First-principles data

A surface O atom (bonded to 2 Si, and to Al of the adsorbate; 2.8 Å below the adsorbate-free surface's top heavy atom) beside the adsorbed product of the step O-H* + (O)2AlCl* → (O)3Al* + HCl (earlier: AlCl3 monomer binds at O-H and loses Cl as HCl, then the grafted group loses Cl as HCl to another O-H) on amorphous SiO2 with 4.1 OH per nm² (coverage 0.69 per nm²) was studied in HSE06 ΔSCF on r²SCAN+rVV10 geometries (remark: its lab check passed, but had no case like this; one small patch, and a learned potential made the glass; the surface is metastable, as it has a lower form; the product may have lower forms), where its oxygen 1s ionisation energy referred to the adsorbate-free surface's vacuum level after calibration against a single measured line equals 538.81 eV and its O 1s BE shift from the substrate signal equals 0.64 eV.